HSE06 gives wurtzite Al₀.₆₇Sc₀.₃₃N with 8.33% Mg and 8.33% Hf on the cation sublattice (cell and ions relaxed to zero stress, single Al₂₄Sc₁₆Hf₄Mg₄N₄₈ SQS cell) a static k value perpendicular to the c-axis at fixed strain of 9.60 and a static dielectric constant along c at fixed strain of 15.60.